Compound & Symmetry & System & Method & Remark & Result & lab value \\
\hline
unsupported 6-cation-layer Hf₀.₅Zr₀.₅O₂ (100) slab cleaved from the antipolar Pbca phase & - & orientation referred to a 10.0 Å × 5.2 Å × 5.1 Å cell, cation planes alternately Hf and Zr, peroxide formed by adding 1 O per 27 Å² to each face & PBEsol on r2SCAN+rVV10 geometries & not checked against measurements & surface energy σ (mean of both faces, relative to the crystal and free O2 at 0 K) 1.9 J/m2; energy with respect to the bulk monoclinic (P21/c) phase and isolated O₂ at 0 K 562.2 meV per cation; energy of the parent bulk crystal relative to the bulk monoclinic (P21/c) phase 40.9 meV per cation; absolute electrostatic potential energy difference between the vacuum regions on either side of the slab 0.00 eV & - \\
isolated (110)-oriented ZnO slab with 10 cation planes, cut from the F-43m zinc blende structure & - & 2×2 slab supercell, top and bottom each binding 3 H₂O per 58 Å² cell, (hkl) in the 4.5 × 4.5 × 4.5 Å setting & LDA on r2SCAN+rVV10 geometries & the same calculation in r2SCAN+rVV10 missed its lab check & surface energy σ (mean of both faces, relative to the crystal and free H2O at 0 K) -0.1 J/m2; adsorption energy per H₂O relative to the bare film (negative if favorable) -1.537 eV & - \\
Co & P63/mmc & (40-41) surface, unreconstructed, terrace ending in a close pair of planes, vicinal to (10-10), second lowest-energy edge termination in PBEsol, whose least coordinated atom is Co with 6 neighbours & RPBE on rescaled PBEsol geometries & not checked against measurements & surface energy σ 2.2 J/m2 & Co (phase not stated): mean surface energy 2.282 J/m² (high temperature, printed temperature unit doubtful) \\
cubic W(533) surface & Im3̄m & miscut from (211), without reconstruction & DFT-PBEsol & not checked against measurements & surface energy σ 3.9 J/m2 & W (Im-3m): mean surface energy 2.9 J/m² \\